a free-standing (100) slab of tetragonal (P42/nmc) Hf$_{0.5}$Zr$_{0.5}$O$_{2}$ with 8 cation layers (cations ordered in alternating Hf and Zr planes, 5 H$_{2}$O added to each face of the 37 Å² surface cell, Miller indices for a 3.6 × 3.6 × 5.2 Å cell) was studied in one-shot HSE06 on r2SCAN+rVV10 orbitals and geometries (remark: the same calculation in r2SCAN+rVV10 missed its lab check), where its surface energy (mean of both faces, relative to the crystal and free H2O at 0 K) equals -0.6 J/m².
a free-standing (-101) film of 8 cation layers cut from monoclinic (P21/c) HfO2 (with 3 × (O added as a peroxide) on each face per 35 Å² cell) was studied in LDA on r2SCAN+rVV10 geometries (remark: not checked against measurements), where its surface energy (mean of both faces, relative to the crystal and free O2 at 0 K) equals 1.9 J/m², its energy relative to the bulk monoclinic (P21/c) phase and free O2 at 0 K equals 501.6 meV per cation, its energy change from the bare film (per O added as a peroxide, taking up O2, negative if favorable) equals 0.101 eV and its magnitude of the difference between its faces' vacuum levels equals 0.00 eV.
Within HSE06 on r2SCAN+rVV10 geometries, a free-standing (112) film of 8 cation layers cut from tetragonal (P42/nmc) ZrO2 (indexed on a 3.6 × 3.6 × 5.2 Å cell, with 3 × (O replaced by NH) on each face per 37 Å² cell) (remark: not checked against measurements) is found to have a surface energy (mean of both faces, relative to the crystal and free NH3 and H2O at 0 K) of 2.6 J/m², an energy relative to the bulk monoclinic (P21/c) phase and free NH3 and H2O at 0 K of 859.5 meV per cation, an energy of the crystal that it was cut from relative to the bulk monoclinic (P21/c) phase of 95.3 meV per cation and an energy change from the bare film (per O replaced by NH, taking up NH3 and giving off H2O, negative if favorable) of 0.805 eV.